Computed values

a-SiO₂ slab with 4.1 surface OH per nm², reaction O-H* + Hf(OtBu)4 → O-Hf(OtBu)3* + tBuOH (Hf(OtBu)4 = tetrakis(tert-butoxo)hafnium) at a full inhibitor layer of trimethoxy(propyl)silane (bound by Si(nPr)(OMe)3 + H* → SiC5H13O2* + CH4O; 2.8 per nm²), less one molecule per cell,, 1.45 nm² cell by rev-vdW-DF2//r2SCAN+rVV10 (remark: not checked against measurements; crowded by its periodic images; one patch of a glass that a learned potential made; the slab has a lower form) => activation barrier (from the adsorbed state) 1.92 eV
OH/H-terminated Si(100)-(2×1) (one of each per dimer, all OH on the same side of the dimer row), reaction O-H* + ZrCl4 → O-ZrCl3* + HCl (first ligand exchange), 1.18 nm² cell by RPBE//r2SCAN+rVV10 (remark: r2SCAN+rVV10 missed its lab check on barriers) => activation barrier (from the adsorbed state) 0.54 eV, transition-state energy (relative to the separated reactants) 0.74 eV, reverse barrier (from the adsorbed products) 0.23 eV, overall barrier (largest rise from any state to a later one, desorption included) 0.74 eV